First-principles data

Compound, Space group, Functional, Remark, Energy of formation [eV/atom]
La2AgCu, P4/mmm, HSE06, doubtful: it includes the strain energy of another functional's geometry, -0.2
MgAg3Zn3, "P6_3/m, #176", HSE06, doubtful: it includes the strain energy of another functional's geometry, -0.1
Hg2Zn3Te5, I-4m2, LDA, doubtful: it includes the strain energy of another functional's geometry, -0.2
Ca4Pd3PtIn2, "P1, #1", r2SCAN+SOC, doubtful: it includes the strain energy of another functional's geometry, -0.8
LaCoBN, "P4/nmm, #129", HSE06, doubtful: it includes the strain energy of another functional's geometry, -0.8
PdCoSb4, "P2_1/c, #14", r2SCAN+rVV10, -, -0.2
Fe5Ge3, "Im-3m, #229", rVV10, -, 0.1
Au3CuGa2, "Pmmn, #59", PET-MAD-S 1.6 (machine-learned potential), -, -0.1